compound, case, method, remark, result
non-crystalline HfO₂ with 6.7 surface OH groups per square nanometer, "reaction [C6H6N]* + HfCpCl3 → Cl* + [C6H6N]Hf(C5H5)Cl2 (HfCpCl3 = trichloro(cyclopentadienyl)hafnium) at a full inhibitor layer of aniline (bound by aniline + OH* → C6H6N* + H2O; 4.2 per nm²), less one molecule per cell,, supercell area of 1.19 nm²", ωB97M-V//r2SCAN+rVV10, not checked against measurements; one patch of a glass that a learned potential made, net reaction energy with reactants and products at infinite separation 0.24 eV
"Si0.5Ge0.5(100)-(2×1), with one H on each dimer atom", "reaction Ge-H* + MoOCl4 → Ge-Cl* + MoHOCl3, 1.22 nm² cell", HSE06-D3(BJ)//r2SCAN+rVV10, not checked against measurements; one random arrangement of the alloy, ΔEr for forming the adsorbed products from the non-interacting reactants -0.83 eV; net reaction energy with reactants and products at infinite separation -0.27 eV; energy of desorption of the volatile product 0.57 eV
bare ruthenium(0001), "reaction Ru(acac)3 → C15H20O6Ru* + H* (by C-H scission; Ru(acac)3 = tris(acetylacetonato)ruthenium), supercell area of 1.57 nm²", r2SCAN+rVV10, not checked against measurements, "ΔE_rxn (separated reactants → adsorbed products, surface annealed) -4.46 eV"
"amorphous MoO3 with 4.1 OH per nm² (a model of molybdenum's native oxide), carrying the product of O-H* + Mo(NMe2)4 → O-Mo(NMe2)3* + HNMe2", "reaction Mo(NMe2)3* + H2 → MoH(NMe2)2* + HNMe2, 1.46 nm² cell", HSE06-D3(BJ)//r2SCAN+rVV10, not checked against measurements; a structure isn't fully relaxed; its electronic state is in doubt; one patch of a glass that a learned potential made; the precursor's own reaction is doubtful, net reaction energy with reactants and products at infinite separation 0.42 eV; energy of desorption of the volatile product 0.73 eV